First-principles data

r2SCAN + spin-orbit coupling + Boltzmann transport with a constant relaxation time gives orthorhombic ZrRhP (zirconium rhodium phosphide) [Pnma, no. 62] (r2SCAN-optimized geometry with lattice parameters b < a < c) (remark: the same calculation in r2SCAN missed its lab check on Hall coefficients for a constant mean free path; its Fermi surface is small, so slight doping could change this greatly; the mean Hall coefficient's sign depends on the scattering that is assumed) an ordinary weak-field Hall coefficient at 295 K (negative if electron-like) (field along a) of -133 ×10⁻¹⁰ m³/C, an ordinary weak-field Hall coefficient at 295 K (negative if electron-like) (field along b) of -83.9 ×10⁻¹⁰ m³/C, an ordinary weak-field Hall coefficient at 295 K (negative if electron-like) (field along c) of -44.0 ×10⁻¹⁰ m³/C and an ordinary weak-field Hall coefficient at 295 K (negative if electron-like) (averaged over directions) of -87.0 ×10⁻¹⁰ m³/C. PBEsol + Boltzmann transport with a constant mean free path predicts that hexagonal Hf<sub>6</sub>NiSb<sub>2</sub> (hafnium nickel antimonide) [P-62m, no. 189] (r2SCAN lattice parameters and atomic positions) (remark: the same calculation in r2SCAN missed its lab check; so anisotropic that a polycrystal's value can lie far from the mean) has an ordinary weak-field Hall coefficient at 295 K (negative if electron-like) (field along a) of -1.31 ×10⁻¹⁰ m³/C, an ordinary weak-field Hall coefficient at 295 K (negative if electron-like) (field along c) of 55.3 ×10⁻¹⁰ m³/C and an ordinary weak-field Hall coefficient at 295 K (negative if electron-like) (averaged over directions) of 17.6 ×10⁻¹⁰ m³/C. PBEsol + Boltzmann transport with a constant relaxation time gives orthorhombic MgAlSi (magnesium aluminum silicide) [Pnma, no. 62] (r2SCAN-optimized geometry with lattice parameters b < a < c) (remark: the same calculation in r2SCAN missed its lab check on Hall coefficients for a constant mean free path; a component's sign depends on the scattering that is assumed; so anisotropic that a polycrystal's value can lie far from the mean) an ordinary weak-field Hall coefficient at 295 K (negative if electron-like) (field along a) of -0.251 ×10⁻¹⁰ m³/C, an ordinary weak-field Hall coefficient at 295 K (negative if electron-like) (field along b) of -0.829 ×10⁻¹⁰ m³/C, an ordinary weak-field Hall coefficient at 295 K (negative if electron-like) (field along c) of -0.389 ×10⁻¹⁰ m³/C and an ordinary weak-field Hall coefficient at 295 K (negative if electron-like) (averaged over directions) of -0.490 ×10⁻¹⁰ m³/C. r2SCAN + Boltzmann transport with a constant relaxation time gives orthorhombic Lu-Au compound Lu<sub>2</sub>Au [Pnma, no. 62] (r2SCAN-optimized geometry with lattice parameters b < a < c) (remark: this method missed its lab check on Hall coefficients for a constant mean free path; the mean Hall coefficient's sign depends on the scattering that is assumed) an ordinary weak-field Hall coefficient at 295 K (negative if electron-like) (field along a) of 10.9 ×10⁻¹⁰ m³/C, an ordinary weak-field Hall coefficient at 295 K (negative if electron-like) (field along b) of -20.7 ×10⁻¹⁰ m³/C, an ordinary weak-field Hall coefficient at 295 K (negative if electron-like) (field along c) of 8.80 ×10⁻¹⁰ m³/C and an ordinary weak-field Hall coefficient at 295 K (negative if electron-like) (averaged over directions) of -0.336 ×10⁻¹⁰ m³/C. LAK + Boltzmann transport with a constant relaxation time gives hexagonal La-Pd-Cd compound LaPdCd [P-62m, no. 189] (r2SCAN lattice parameters and atomic positions) (remark: the same calculation in r2SCAN missed its lab check on Hall coefficients for a constant mean free path) an ordinary weak-field Hall coefficient at 295 K (negative if electron-like) (field along a) of -3.80 ×10⁻¹⁰ m³/C, an ordinary weak-field Hall coefficient at 295 K (negative if electron-like) (field along c) of -2.51 ×10⁻¹⁰ m³/C and an ordinary weak-field Hall coefficient at 295 K (negative if electron-like) (averaged over directions) of -3.37 ×10⁻¹⁰ m³/C. LAK + Boltzmann transport with a constant relaxation time gives cubic Mg-Pt-Al compound Mg<sub>3</sub>Pt<sub>2</sub>Al [Fd-3m, no. 227] (r2SCAN lattice parameters and atomic positions) (remark: the same calculation in r2SCAN missed its lab check on Hall coefficients for a constant mean free path) an ordinary weak-field Hall coefficient at 295 K (negative if electron-like) of -2.83 ×10⁻¹⁰ m³/C. HSE06 + Boltzmann transport with a constant mean free path predicts that Y5Si3 [P63/mcm] (r2SCAN structure) (remark: the same calculation in r2SCAN missed its lab check) has an ordinary weak-field Hall coefficient at 295 K (negative if electron-like) (field along a) of -9.89 ×10⁻¹⁰ m³/C, an ordinary weak-field Hall coefficient at 295 K (negative if electron-like) (field along c) of -28.6 ×10⁻¹⁰ m³/C and an ordinary weak-field Hall coefficient at 295 K (negative if electron-like) (averaged over directions) of -16.1 ×10⁻¹⁰ m³/C. LAK + Boltzmann transport with a constant relaxation time predicts that Ni3Sn-type MoRh<sub>3</sub> (r2SCAN lattice parameters and atomic positions) (remark: the same calculation in r2SCAN missed its lab check on Hall coefficients for a constant mean free path) has an ordinary weak-field Hall coefficient at 295 K (negative if electron-like) (field along a) of 3.12 ×10⁻¹⁰ m³/C, an ordinary weak-field Hall coefficient at 295 K (negative if electron-like) (field along c) of 6.68 ×10⁻¹⁰ m³/C and an ordinary weak-field Hall coefficient at 295 K (negative if electron-like) (averaged over directions) of 4.31 ×10⁻¹⁰ m³/C. LAK + Boltzmann transport with a constant mean free path gives hexagonal Zr<sub>5</sub>Pb<sub>3</sub>Te (zirconium lead telluride) [P6<sub>3</sub>/mcm, no. 193] (r2SCAN lattice parameters and atomic positions) (remark: the same calculation in r2SCAN missed its lab check) an ordinary weak-field Hall coefficient at 295 K (negative if electron-like) (field along a) of 20.3 ×10⁻¹⁰ m³/C, an ordinary weak-field Hall coefficient at 295 K (negative if electron-like) (field along c) of -21.6 ×10⁻¹⁰ m³/C and an ordinary weak-field Hall coefficient at 295 K (negative if electron-like) (averaged over directions) of 6.33 ×10⁻¹⁰ m³/C. PBEsol + Boltzmann transport with a constant relaxation time predicts that filled skutterudite LaPt<sub>4</sub>Ge<sub>12</sub> (r2SCAN lattice parameters and atomic positions) (remark: the same calculation in r2SCAN missed its lab check on Hall coefficients for a constant mean free path) has an ordinary weak-field Hall coefficient at 295 K (negative if electron-like) of 1.32 ×10⁻¹⁰ m³/C. r2SCAN + spin-orbit coupling + Boltzmann transport with a constant relaxation time gives rhombohedral Nb-Be compound Nb<sub>2</sub>Be<sub>17</sub> [R-3m, no. 166] (r2SCAN lattice parameters and atomic positions) (remark: the same calculation in r2SCAN missed its lab check on Hall coefficients for a constant mean free path) an ordinary weak-field Hall coefficient at 295 K (negative if electron-like) (field along a) of 4.76 ×10⁻¹⁰ m³/C, an ordinary weak-field Hall coefficient at 295 K (negative if electron-like) (field along c) of 1.08 ×10⁻¹⁰ m³/C and an ordinary weak-field Hall coefficient at 295 K (negative if electron-like) (averaged over directions) of 3.54 ×10⁻¹⁰ m³/C. LAK + Boltzmann transport with a constant mean free path predicts that CoGa3 [P42/mnm] (r2SCAN structure) (remark: the same calculation in r2SCAN missed its lab check; the mean Hall coefficient's sign depends on the scattering that is assumed) has an ordinary weak-field Hall coefficient at 295 K (negative if electron-like) (field along a) of 6.82 ×10⁻¹⁰ m³/C, an ordinary weak-field Hall coefficient at 295 K (negative if electron-like) (field along c) of -11.4 ×10⁻¹⁰ m³/C and an ordinary weak-field Hall coefficient at 295 K (negative if electron-like) (averaged over directions) of 0.738 ×10⁻¹⁰ m³/C.